{"compound": "cubic Ti3AlGe", "space_group": "Pm-3m, no. 221", "method": "PET-OMAD-S (machine-learned potential)", "remark": "without LO-TO splitting", "highest Γ-point phonon frequency [cm^-1]": 495}
{"compound": "trigonal AgSn", "space_group": "P-3m1, no. 164", "system": "with the lattice vectors of AgAl", "method": "DFT-PBEsol", "remark": "without LO-TO splitting", "highest Γ-point phonon frequency [cm^-1]": 262}